[PET-OMat-S (machine-learned potential)] tetragonal WPtNi2Ge2 (P4mm): elastic stiffness constant C44 = 43.81 GPa, ν_VRH = 0.383, polycrystalline longitudinal sound velocity = 4.472 km/s, transverse elastic wave velocity in the polycrystal = 1.945 km/s, Debye temperature (elastic) = 271.6 K